DFT results

carbon [Fd$\bar{3}$m, no. 227], defect pair of N on a lattice site and a single vacancy (NC–VC), charge 0, spin 1/2, about Cs symmetry, nucleus: C with 4 C at 1.53 to 1.55 Å, 4.41 Å from the atom with the most spin; hybrid DFT (HSE06) (remark: may be spin-contaminated); carbon-13 contact hyperfine coupling -26.6 MHz; dipolar ¹³C hyperfine coupling constant T (A∥ = a$_{iso}$ + 2T) -4.07 MHz; spin density integrated over the atom's Voronoi cell -0.033 electrons; s-orbital spin population in the atom's PAW sphere -0.004 electrons; net p-electron spin within the atom's projector augmented-wave sphere -0.021 electrons
4H-carborundum [P6$_3$mc, no. 186], defect pair of Ga replacing Si and an interstitial O atom (Ga$_{\mathrm{Si}}$–O$_{\mathrm{i}}$), 4H polytype, charge 0, spin 1/2, on the quasi-cubic site of Si, about Cs symmetry, nucleus: C with 1 O at 1.35 Å and 2 Si at 1.81 Å, with the most spin; PBEsol on HSE06 geometries; carbon-13 contact hyperfine coupling 57.6 MHz; dipolar ¹³C hyperfine coupling constant T (A∥ = a$_{iso}$ + 2T) 58.8 MHz; spin density integrated over the atom's Voronoi cell 0.588 electrons